Computed values

crystal  symmetry  case  method  remark  result
Pd₆Si  P4/mmm  at 2 GPa  M06-SX  -  electronic density of states near the Fermi level (within about 0.2 eV) 0.209 states/eV per atom
NbSnPtTe₆  R3  -  HISS+SOC  -  calculated bandgap energy 0.00 eV
Fe₈Au  Immm  nonmagnetic calculation  HSE06  -  calculated bandgap energy 0.00 eV
PbMg₅S₄Se₂  P3m1  -  BEEF-vdW  doubtful  hole effective mass (harmonic mean over directions) 0.750 m0
Sn₂Ge₂SeTe₃  I4/mmm  -  PET-OMAD-S (machine-learned potential)  -  polycrystalline shear modulus in the Voigt-Reuss-Hill approximation 23.91 GPa; Young's modulus E in the Hill approximation 61.95 GPa; elastic stiffness constant C11 134.2 GPa; elastic stiffness constant C12 6.80 GPa; elastic stiffness constant C13 9.80 GPa; elastic stiffness constant C33 133.3 GPa
Co₂Pt₂Cu₃  R3m  -  PBEsol  -  V/N 12.5 Å³/atom
MgHfCo₂  Fm3̄m  -  PBEsol  -  compression modulus 153 GPa
SnSiNi₆Ge₄  P6/mmm  -  MACE-MPA-0 (machine-learned potential)  -  compression modulus 135 GPa
Pb2Sn2Se3Te  P4mm  -  HSE06  doubtful: it includes the strain energy of another functional's geometry  enthalpy of formation -0.44 eV/atom
CaMgCo₄  F4̄3m  +1.5% strain applied along the [001] axis  r2SCAN+rVV10  -  electronic density of states near the Fermi level (within about 0.2 eV) 0.778 states/eV per atom; spin polarisation in the vicinity of the Fermi level -72.07 %; highest spin moment of any atom 1.714 Bohr magnetons
BaCaV₂O₇  C2  -  PET-OMAD-S (machine-learned potential)  -  polycrystalline shear modulus in the Voigt-Reuss-Hill approximation 21.14 GPa; Young's modulus E in the Hill approximation 56.98 GPa; Poisson's ratio (Hill) 0.348; longitudinal sound speed in the polycrystalline material 4.963 km/s; transverse elastic wave velocity in the polycrystal 2.397 km/s; Debye temperature from elastic constants 317.9 K
In2GaAs3  C2/m  at 4 GPa  r2SCAN-L  -  electronic density of states near the Fermi level (within about 0.4 eV) 0.276 states/eV per atom